crystal & symmetry & system & method & Seebeck coefficient at room temperature and a carrier concentration of 1e+18 cm⁻³ [μV K⁻¹] & Seebeck coefficient at room temperature and a carrier concentration of 1e+19 cm⁻³ [μV K⁻¹] & Seebeck coefficient at room temperature and a carrier concentration of 1e+20 cm⁻³ [μV K⁻¹] & Seebeck coefficient at room temperature and a carrier concentration of 1e+21 cm⁻³ [μV K⁻¹] \\
\hline
SnCdNa$_{2}$S$_{4}$ & I$\bar{4}$, #82 & p-type carriers & HSE06 with spin–orbit coupling & 483 & 290 & 129 & 69 \\